At the r2SCAN+rVV10 level, W3S2Se4 (space group P3m1) (on the lattice of Pt3S2Se4) shows an average nearest-neighbor distance of 2.529 Å and a mean distance between the tungsten site and the 6 closest atoms of 2.544 Å.

According to MACE-MPA-0 (machine-learned potential), ordered In₀.₂Al₀.₈Sb (space group I4̄m2) has a compression modulus of 50 GPa.

At the DFT (PBEsol) level, Nb₂Ta₃HfC₆ (space group P3m1) (remark: without LO-TO splitting) shows an ω_max(Γ) of 686 cm^-1.

According to HSE12s, TaWVC3 (space group R3) has a computed energy gap of 0.00 eV.

At the HSE06 hybrid DFT level, GaAu₂Y₃ (space group P4/mmm) (+1.5% [100] uniaxial strain) shows an average volume per atom of 23.3 Å³ per atom.

According to r2SCAN meta-GGA, Co₂MoTi₂Ta (space group Fmm2) has an average volume per atom of 14.4 Å³ per atom.

At the r2SCAN meta-GGA level, Ga₄InAs₂P₃ (space group R3m) (with the lattice vectors of InAl₄As₂P₃) (remark: without LO-TO splitting) shows an ω_max(Γ) of 375 cm^-1.

According to GW (G0W0@r2SCAN), AlSiP (space group P3m1) (-3% [0001] uniaxial strain) has a computed minimum vertical band gap of 2.493 eV.